Calculated properties

an extra Cl atom in amorphous Ru70Ta30, in one cell, at the highest saddle of the easiest endless path, with nearby atoms Ru 2.27, Ru 2.28, Ru 2.31, Ta 2.46, Ru 2.60, Ru 2.69, Ta 2.93 Å away, without zero-point energy by PBEsol on rescaled r2SCAN geometries (remark: not checked against measurements; an unconverged hop may be higher; for H in metallic glasses such barriers are mostly above the measured ones; a learned potential made the glass) => activation energy of permeation (per atom, from Cl2 gas) 2.46 eV, activation energy of diffusion 1.98 eV
α-cristobalite SiO2(101) surface with 4.9 single silanol groups per nm², band of the C-H stretch of CH bonded to two C and Hf (5 modes per cell) at the reacting site after the step O-Hf(C5H5)(NMe2)(OH)* + H2O → O-Hf(C5H5)(OH)2* + HNMe2 (earlier: HfCp(NMe2)3 binds at O-H and loses NMe2 as HNMe2, then H2O replaces the grafted group's NMe2 with OH, releasing HNMe2), slab model with a cell area of 1.6 nm² by rev-vdW-DF2 (remark: the product may have lower forms) => mean length of the stretching bonds 1.090 Å
zircon-type HfSiO4, phosphorus–boron complex (P_Si–B_Si), charge-state-specific ground-state geometry by HSEsol (remark: not checked against measurements) => relaxation volume (charge 0) -8.7 Å³, slope of the formation energy with tensile biaxial strain in the (001) plane (charge 0) 93 meV/%, slope of the formation energy with tensile strain under uniaxial stress along [100] (charge 0, minimum over orientations) 42 meV/%, slope of the formation energy with tensile strain under uniaxial stress along [100] (charge 0, maximum over orientations) 46 meV/%
4H-SiC, silver on the silicon site (Ag_Si), 4H polytype, charge -2, spin 1/2, on the hexagonal site of Si, about C1 symmetry, nucleus: C with 3 Si at 1.81 to 1.83 Å and 1 Ag at 2.14 Å, 3.44 Å from the atom with the most spin by DD-PBE0 on HSE06 geometries => isotropic ¹³C hyperfine coupling a 25.6 MHz, axial ¹³C hyperfine coupling b (A∥ = a + 2b) 22.3 MHz, net spin on the atom (in its Voronoi cell) 0.226 electrons
ZnO, vacancy–sodium complex (V_O–Na_Zn), μ_tot(q = 0) = 1 μB, μ_tot(q = -1) = 0 μB by DD-r2SCAN (remark: one charge is never the lowest (negative U); from an extrapolated curve; such barriers missed their lab check, and real ones can be far lower) => classical capture barrier from the configuration-coordinate curves (hole capture at charge -1) 0.61 eV
amorphous In-Zn-O with In:Zn = 1:1, O atom (neighbours Zn at 1.93 Å (which has 3 O), In at 2.19 Å (6 O), In at 2.20 Å (6 O), In at 2.32 Å (5 O); 2.56 Å from the defect) at an O vacancy (charge +2; the missing O was bonded to 2 In and 2 Zn; nearest metals Zn at 2.4 Å, In at 2.5 Å, Zn at 2.7 Å, In at 2.8 Å and Zn at 2.9 Å) by LAK ΔSCF on r2SCAN geometries (remark: not checked against measurements; a learned potential made the glass; without the cell's charged background, about 0.2 eV higher per unit of positive charge) => core-level O 1s binding-energy shift (relative to its element's mean in the defect-free film) 0.44 eV
amorphous In-Ga-Zn oxide (In:Ga:Zn = 2:1:2), O atom (bonded to 2 Ga and 2 Zn; 3.31 Å from the defect) at an O vacancy holding two H (charge +2; as one H on metal and a hydroxyl; the missing O was bonded to 2 In and 1 Zn; nearest metals In at 1.8 Å, Zn at 2.5 Å, Zn at 2.7 Å, In at 2.8 Å and Zn at 3.2 Å) by HSE06 on r2SCAN geometries (remark: such values missed their lab check; a learned potential made the glass; the structure isn't a minimum in HSE06; includes a lasting rearrangement of the glass) => quadrupole coupling C_Q of ¹⁷O 1.79 MHz
atomic H adsorbed on Al-terminated γ-TiAl(110) precovered with 7.3 Br per nm², periodic surface cell of 1.37 square nanometres by rev-vdW-DF2 (remark: the surface itself rearranges; an adsorbed state may be short-lived; the layer has a lower arrangement that the search missed; may include a further rebuilding of the surface) => net Bader charge on the adsorbate -0.73 e, work function change on adsorption -0.01 eV, highest harmonic wavenumber of the adsorbate 1295 cm-1